compound, symmetry, system, functional, remark, substitution energy E_sub [eV]
Ca3Hf2TaN6, C2/m, "Zr-on-Hf substitution, site fraction 1/6", r2SCAN meta-GGA, doubtful, 0.17
In5GaP2Sb4, P1, "Sn-on-In substitution (site 3 of 5), site fraction 1/10", r2SCAN+SOC, doubtful: it includes the strain energy of another functional's geometry, 0.93
monoclinic tungsten diphosphide, -, "Nb-on-W substitution, site fraction 1/12", DFT (PBEsol), -, -0.86
ScTl2BiS4, P2/m, "Pb substituting for Bi, 1 in 4", r2SCAN meta-GGA, -, 0.40
La4LuScO9, Cm, "P substituting for O (site 1 of 9), 1 in 18", HSE06 hybrid DFT, -, 5.16
ZnGePAs, I212121, "B-on-Ge substitution, site fraction 1/8", DFT-LDA, doubtful: it includes the strain energy of another functional's geometry, 0.70
ordered MoSe1.5Te0.5, Pm, "In-on-Mo substitution (next to 2 Mo, 5 Se and 1 Te), site fraction 1/8", PET-OMAD-S (machine-learned potential), doubtful: it includes the strain energy of another functional's geometry, 2.29
rock-salt tin selenide, -, "I-on-Se substitution, site fraction 1/16", WC, doubtful, 0.49
Cu2HgSiS4, Pmn21, "Mn-on-Hg substitution, site fraction 1/4", DFT (PBEsol), -, -0.55
Mg2InSbN4, Pmn21, "Ge-on-Sb substitution, site fraction 1/4", HSE06 hybrid DFT, doubtful: it includes the strain energy of another functional's geometry, 0.78
LiPbBr3, P21/m, "Ga substituting for Pb, 1 in 6", r2SCAN meta-GGA, -, 1.60
Hf3AlN, Cmcm, "Ru-on-Hf substitution (15-fold site), site fraction 1/18", AM05, doubtful: it includes the strain energy of another functional's geometry, 1.60
Cs3PoSe, P-6, "Sb-on-Po substitution (site 2 of 2), site fraction 1/6", r2SCAN meta-GGA, "doubtful: the run may have ended in a false, metastable or unconverged electronic or spin state", 2.38
SrPdSb, I41md, "Ca-on-Sr substitution, site fraction 1/10", HSE06 hybrid DFT, -, 0.21
Li2CuO2, C2/m, "N substituting for O, 1 in 12", HSE06 hybrid DFT, doubtful: it includes the strain energy of another functional's geometry, 4.95
chalcopyrite zinc tin antimonide, -, "Nb-on-Sn substitution, site fraction 1/8", r2SCAN+D3(BJ), doubtful, 1.66